According to PBEsol, polar Pca2₁ HfO2 containing Sc on 12.5% of cation sites together with compensating O-site vacancies on 3.12% of O sites (single-domain (001) epitaxial film at -2% in-plane biaxial strain, single Hf28Sc4O62 SQS, 1 ∥ long axis, 3 ∥ polarization defined relative to the fluorite phase) (remark: not checked against measurements) has an e33 of -0.50 C/m2, an e31 of -0.19 C/m2, an e32 of -1.10 C/m2, an e15 of 0.14 C/m2 and an e24 of 0.69 C/m2.
According to PBEsol, polar orthorhombic (Pca21) ZrO2 with Nb on 3.12% of the cation sites and N on 1.56% of the anion sites (zero stress, single Zr31NbO63N SQS, single domain, axis 1 ∥ long axis, axis 3 ∥ P (fluorite reference)) (remark: not checked against measurements) has an e33 of -1.54 C/m2, an e31 of -1.73 C/m2, an e32 of -1.89 C/m2, an e15 of -0.30 C/m2 and an e24 of 0.82 C/m2.
At the LDA level, wurtzite-type AlN containing Hf at 6.25% of cation sites and charge-balancing cation vacancies at 2.08% of cation sites ((0001) film, -1% epitaxial strain, one Al44Hf3N48 SQS supercell, single-domain state) (remark: not checked against measurements) shows an e33 of 1.63 C/m2, an e31 of -0.67 C/m2, an e15 of -0.44 C/m2 and an effective thin-film piezoelectric coefficient e31,f of -1.23 C/m2.
According to PBEsol, wurtzite Al0.67Sc0.33N with 12.5% In on the cation sublattice (fully relaxed, single Al26Sc16In6N48 SQS, single domain) (remark: not checked against measurements) has an e33 of 2.41 C/m2, an e31 of -0.71 C/m2, an e15 of -0.27 C/m2 and an effective thin-film piezoelectric coefficient e31,f of -2.30 C/m2.
According to r²SCAN+rVV10, polar orthorhombic (Pca2_1) HfO2, Y on 12.5% of cation sites, Ti on 6.25% of cation sites, compensating O vacancies on 3.12% of O sites (zero stress, single Hf26Y4Ti2O62 SQS, single domain, axis 1 ∥ long axis, axis 3 ∥ P (fluorite reference)) (remark: not checked against measurements; the polar phase is strongly distorted) has an e33 of -0.64 C/m2, an e31 of -0.61 C/m2, an e32 of -0.61 C/m2, an e15 of 0.02 C/m2 and an e24 of 0.70 C/m2.
According to LDA, wz-AlN alloyed with As at an anion fraction of 8.33% (variable-cell relaxation to zero stress, Al48N44As4 supercell, single-domain state) (remark: not checked against measurements) has an e33 of 1.51 C/m2, an e31 of -0.50 C/m2, an e15 of -0.33 C/m2 and an effective thin-film piezoelectric coefficient e31,f of -0.92 C/m2.
According to HSE06, wurtzite Al0.67Sc0.33N with 8.33% Ga on the cation sublattice (fully relaxed, single Al28Sc16Ga4N48 SQS, single domain) (remark: not checked against measurements) has an e33 of 2.44 C/m2, an e31 of -0.71 C/m2, an e15 of -0.24 C/m2 and an effective thin-film piezoelectric coefficient e31,f of -2.25 C/m2.
At the LDA level, polar Pca2₁ HfO2 containing Sr on 3.12% of cation sites together with compensating O-site vacancies on 1.56% of O sites (single-domain (111) epitaxial film at +3% in-plane biaxial strain, single Hf31SrO63 SQS, 1 ∥ long axis, 3 ∥ polarization defined relative to the fluorite phase) (remark: not checked against measurements; functionals disagree widely) shows an e33 of -1.36 C/m2.
At the PBEsol level, wurtzite-type Al0.75Sc0.25N containing Si at 6.25% of cation sites and charge-balancing cation vacancies at 2.08% of cation sites ((0001) film, +2% epitaxial strain, one Al32Sc12Si3N48 SQS supercell, single-domain state) (remark: not checked against measurements) shows an e33 of 3.11 C/m2, an e31 of -0.54 C/m2, an e15 of -0.15 C/m2 and an effective thin-film piezoelectric coefficient e31,f of -2.71 C/m2.
According to PBEsol, Ca and Si co-doped wurtzite AlN (8.33% and 8.33% of cation sites, respectively) ((0001) film, +2% epitaxial strain, one Al40Ca4Si4N48 SQS supercell, single-domain state) (remark: not checked against measurements) has an e33 of 2.01 C/m2, an e31 of -0.48 C/m2, an e15 of -0.25 C/m2 and an effective thin-film piezoelectric coefficient e31,f of -1.31 C/m2.
At the PBEsol level, wurtzite BeO with 16.7% Zn on the cation sublattice (fully relaxed, single Be40Zn8O48 SQS, single domain) (remark: not checked against measurements) shows an e33 of 0.52 C/m2, an e31 of -0.31 C/m2, an e15 of -0.16 C/m2 and an effective thin-film piezoelectric coefficient e31,f of -0.45 C/m2.
At the HSE06 level, polar Pca2₁ ZrO2 containing Sc on 6.25% of cation sites together with compensating O-site vacancies on 1.56% of O sites (zero stress, single Zr30Sc2O63 SQS, single domain, axis 1 ∥ long axis, axis 3 ∥ P (fluorite reference)) (remark: not checked against measurements) shows an e33 of -1.18 C/m2, an e31 of -1.70 C/m2, an e32 of -1.62 C/m2, an e15 of -0.27 C/m2 and an e24 of 0.63 C/m2.
According to r2SCAN, HfO2 (Pca2₁) doped with Si at 6.25% of the cation sublattice (single-domain (111) epitaxial film at 0% in-plane biaxial strain, single Hf30Si2O64 SQS, 1 ∥ long axis, 3 ∥ polarization defined relative to the fluorite phase) (remark: not checked against measurements) has an e33 of -2.17 C/m2, an e31 of -3.07 C/m2, an e32 of -1.62 C/m2, an e15 of -0.74 C/m2 and an e24 of 0.59 C/m2.
At the HSE06 level, polar orthorhombic (Pca21) HfO2 with Gd on 12.5% of the cation sites, Ge on 6.25% of the cation sites and compensating vacancies on 3.12% of the O sites (stress-free, one quasi-random Hf26Gd4Ge2O62 cell, single domain, axis 1 the long one and 3 along the polarization as counted from fluorite) (remark: not checked against measurements) shows an e33 of -0.57 C/m2, an e31 of -0.49 C/m2, an e32 of -0.65 C/m2, an e15 of 0.15 C/m2 and an e24 of 0.87 C/m2.
At the LDA level, polar Pca2₁ ZrO2 containing La on 6.25% of cation sites together with compensating O-site vacancies on 1.56% of O sites (single-domain (111) epitaxial film at +1% in-plane biaxial strain, single Zr30La2O63 SQS, 1 ∥ long axis, 3 ∥ polarization defined relative to the fluorite phase) (remark: not checked against measurements) shows an e33 of -1.64 C/m2, an e31 of -1.30 C/m2, an e32 of -1.75 C/m2, an e15 of -0.18 C/m2 and an e24 of 0.77 C/m2.
According to HSE06, polar orthorhombic (Pca21) HfO2 with Si on 3.12% of the cation sites and Sn on 3.12% of the cation sites (stress-free, one quasi-random Hf30SiSnO64 cell, single domain, axis 1 the long one and 3 along the polarization as counted from fluorite) (remark: not checked against measurements) has an e33 of -1.82 C/m2, an e31 of -2.84 C/m2, an e32 of -1.64 C/m2, an e15 of -0.60 C/m2 and an e24 of 0.62 C/m2.